First-principles data

| compound | space group | case | theory | remark | result |
|---|---|---|---|---|---|
| carbon | #227 | coherent twin interface on the (111) plane, p-type, carrier concentration 10×10²⁰ cm⁻³ | PBEsol on r²SCAN geometries | not checked against measurements | fault energy per unit area 96.6 mJ/m² |
| zinc sulphide | #216 | (110) antiphase boundary, after in-plane translation away from the ideal configuration, under 2% in-plane biaxial compression | PBEsol on r²SCAN geometries | not checked against measurements | fault energy per unit area 2433 mJ/m² |
| SiC | P63mc | single Shockley stacking fault (3,1) on (0001), 4H polytype, Zhdanov numbers counted towards the Si face, under 3% compressive strain along the plane's normal, counting the work against that constant stress | LDA on r²SCAN geometries | not checked against measurements | fault energy per unit area 21.4 mJ/m² |
| ISF on (111) in a chemically disordered fcc Au0.917Ni0.083 alloy | - | no solute enrichment or depletion | r2SCAN | this method missed its lab check; a lower, probably false magnetic state was set aside | stacking fault energy 48.5 mJ/m² |
| gallium nitride | #186 | (0001) intrinsic stacking fault with ...ABABCBCB... stacking, free-electron density of 10×10²⁰ /cm³ | r2SCAN | not checked against measurements | fault energy per unit area 16.9 mJ/m² |
| zinc selenide | #216 | (110) antiphase boundary, translated parallel to the fault from the ideal position, stretched 3% perpendicular to it at constant stress, mechanical work included | LDA on r²SCAN geometries | not checked against measurements | fault energy per unit area 1774 mJ/m² |
| cadmium sulphide | #216 | shifted (110) antiphase boundary, with an in-plane translation away from the ideal structure | PBEsol on r²SCAN geometries | not checked against measurements | fault energy per unit area 348 mJ/m² |
| I2 stacking fault on (0001) in a random wurtzite Ga0.917B0.083N alloy | - | no solute enrichment or depletion | HSE06 on r²SCAN geometries | the same calculation in r2SCAN missed its lab check; one plane may not have kept its fault | stacking fault energy 51.9 mJ/m² |
| ZnTe | F-43m | shifted antiphase boundary on (110), after sliding sideways from the ideal structure | LDA on r²SCAN geometries | not checked against measurements | fault energy per unit area 417 mJ/m² |
| indium arsenide | #216 | intrinsic SF on (111), free-electron density of 2×10²⁰ /cm³ | PBEsol on r²SCAN geometries | not checked against measurements | fault energy per unit area 33.6 mJ/m² |
| zinc | #194 | extrinsic-type stacking fault on the (0001) plane | r2SCAN | not checked against measurements | fault energy per unit area 196 mJ/m²; unrelaxed fault energy 204 mJ/m² |
| Hf | P63/mmc | I2 stacking fault on (0001) | LDA on r²SCAN geometries | not checked against measurements | fault energy per unit area 336 mJ/m² |
| TiGe2 | Fddd | stacking fault on (001), with a shift of 1/4[110], axes b < a < c | RPBE on r²SCAN geometries | the same calculation in r2SCAN missed its lab check | fault energy per unit area 162 mJ/m² |
| (0001) I2 stacking fault in random hcp Ru0.917W0.083 | - | no solute enrichment or depletion | PBEsol on r²SCAN geometries | the same calculation in r2SCAN missed its lab check | stacking fault energy 605 mJ/m² |
| CdTe | F-43m | inclusion of four hexagonally stacked layers on (111), both faces together | r2SCAN | not checked against measurements | fault energy per unit area 18.7 mJ/m²; unrelaxed fault energy 19.0 mJ/m² |
| Zr | P63/mmc | I2 stacking fault on (0001), under 3% compressive strain along the plane's normal, counting the work against that constant stress | LDA on r²SCAN geometries | not checked against measurements | fault energy per unit area 160 mJ/m² |